DFT results

Within PET-OMat-S (machine-learned potential), Ni4Ir4ZrHf3 (Cm, No. 8) is found to have a transverse speed of sound in a polycrystal of 2.127 km/s and an elastic Debye temperature of 283.4 K.

Within PET-MAD-S 1.6 (machine-learned potential), Y8P4TeSe3 (Imm2, No. 44) is found to have a transverse speed of sound in a polycrystal of 2.945 km/s and an elastic Debye temperature of 334.6 K.

Within MACE-MPA-0 (machine-learned potential), AuCu3Ni2Pt6Co4 (P1, No. 1) is found to have a transverse speed of sound in a polycrystal of 2.218 km/s and an elastic Debye temperature of 310.5 K.

Ni2NbTa3Si4 (Cm, No. 8) was studied in r²SCAN, where its transverse speed of sound in a polycrystal equals 3.712 km/s and its elastic Debye temperature equals 508.9 K.

TiZrRb4Sb4 (I222, No. 23) was studied in PET-OMat-S (machine-learned potential), where its transverse speed of sound in a polycrystal equals 1.253 km/s and its elastic Debye temperature equals 119.3 K.

Within PET-OMAD-S (machine-learned potential), Ga2In2AgLi2NaS8 (C2, No. 5) is found to have a transverse speed of sound in a polycrystal of 2.061 km/s and an elastic Debye temperature of 244.6 K.

Within GGA-PBEsol, Fe4NiAl5 (P4/mmm) is found to have a transverse speed of sound in a polycrystal of 4.242 km/s and an elastic Debye temperature of 621.2 K.

Within PET-OMat-S (machine-learned potential), Ru3NiW (Cm, No. 8) is found to have a transverse speed of sound in a polycrystal of 3.085 km/s and an elastic Debye temperature of 428.5 K.

Pt4NbTa3Si4 (Pm, No. 6) was studied in PET-OMat-S (machine-learned potential), where its transverse speed of sound in a polycrystal equals 2.485 km/s and its elastic Debye temperature equals 333.9 K.

Ti2Hf4SiGe3 (Cm, No. 8) was studied in MACE-MPA-0 (machine-learned potential), where its transverse speed of sound in a polycrystal equals 2.631 km/s and its elastic Debye temperature equals 333.6 K.

Within r²SCAN, GaAlBe2Si2N6 (P1, No. 1) is found to have a transverse speed of sound in a polycrystal of 6.377 km/s and an elastic Debye temperature of 1003 K.

Within GGA-PBEsol, HfTi2C (Cmmm) is found to have a transverse speed of sound in a polycrystal of 3.042 km/s and an elastic Debye temperature of 407.3 K.

Within GGA-PBEsol, Zn2HgCdSe4 (Pm, No. 6) is found to have a transverse speed of sound in a polycrystal of 1.808 km/s and an elastic Debye temperature of 206.0 K.

Cu4Zr6ScY (I4mm, No. 107) was studied in r²SCAN, where its transverse speed of sound in a polycrystal equals 2.518 km/s and its elastic Debye temperature equals 309.6 K.

Within SevenNet-0 (machine-learned potential), Pd2CrV5 (P-4m2, No. 115) is found to have a transverse speed of sound in a polycrystal of 1.869 km/s and an elastic Debye temperature of 264.2 K.

Within MACE-MPA-0 (machine-learned potential), ZnMg2K3As3O12 (C2, No. 5) is found to have a transverse speed of sound in a polycrystal of 2.555 km/s and an elastic Debye temperature of 324.1 K.

Within PET-OMat-S (machine-learned potential), VCaRbI5Cl (P1, No. 1) is found to have a transverse speed of sound in a polycrystal of 1.010 km/s and an elastic Debye temperature of 95.83 K.

Within HSE, InAlPt5Pd (Immm, No. 71) is found to have a transverse speed of sound in a polycrystal of 2.146 km/s and an elastic Debye temperature of 289.1 K.

Al9Ni2TiPt3 (R3, No. 146) was studied in SevenNet-l3i5 (machine-learned potential), where its transverse speed of sound in a polycrystal equals 2.324 km/s and its elastic Debye temperature equals 310.4 K.

Within EAM (force field), CoW2Mo3Ta6 (Immm, No. 71) is found to have a transverse speed of sound in a polycrystal of 2.304 km/s and an elastic Debye temperature of 301.9 K.

Within PET-OMat-S (machine-learned potential), TiAg2Cu2Te4 (C2, No. 5) is found to have a transverse speed of sound in a polycrystal of 1.648 km/s and an elastic Debye temperature of 183.5 K.

Within SevenNet-l3i5 (machine-learned potential), Mg4Pt4ZnIn3 (P-43m) is found to have a transverse speed of sound in a polycrystal of 1.071 km/s and an elastic Debye temperature of 131.5 K.

Mg8Ru4Al3In (Imm2) was studied in PET-OMat-S (machine-learned potential), where its transverse speed of sound in a polycrystal equals 2.709 km/s and its elastic Debye temperature equals 342.8 K.

Within PET-OMat-S (machine-learned potential), Sc2HfLa6 (Immm, No. 71) is found to have a transverse speed of sound in a polycrystal of 1.558 km/s and an elastic Debye temperature of 162.8 K.

Within Stillinger-Weber (force field), Zn4SeTe2S (Cm, No. 8) is found to have a transverse speed of sound in a polycrystal of 2.517 km/s and an elastic Debye temperature of 287.5 K.

CrVCaB6 (Imm2, No. 44) was studied in MACE-MPA-0 (machine-learned potential), where its transverse speed of sound in a polycrystal equals 6.201 km/s and its elastic Debye temperature equals 963.8 K.

PbCo2La2Ge3Si2 (C2, No. 5) was studied in r²SCAN, where its transverse speed of sound in a polycrystal equals 2.681 km/s and its elastic Debye temperature equals 331.2 K.

NiCo3Pd2Ir2Si4 (Fmm2, No. 42) was studied in r²SCAN, where its transverse speed of sound in a polycrystal equals 2.762 km/s and its elastic Debye temperature equals 400.0 K.

Within PET-OMat-S+D3(BJ) (machine-learned potential), ordered PtI0.75Br2.25 (P1, No. 1) is found to have a transverse speed of sound in a polycrystal of 1.422 km/s and an elastic Debye temperature of 154.5 K.

ordered Al0.25In0.75N (Amm2, No. 38) was studied in PET-MAD-S 1.6 (machine-learned potential), where its transverse speed of sound in a polycrystal equals 3.143 km/s and its elastic Debye temperature equals 427.5 K.

Within SevenNet-0 (machine-learned potential), Ag6MoCrS8 (Amm2, No. 38) is found to have a transverse speed of sound in a polycrystal of 1.508 km/s and an elastic Debye temperature of 178.6 K.

Within PET-MAD-S 1.6 (machine-learned potential), Ta5MoC5 (P1) is found to have a transverse speed of sound in a polycrystal of 2.813 km/s and an elastic Debye temperature of 409.4 K.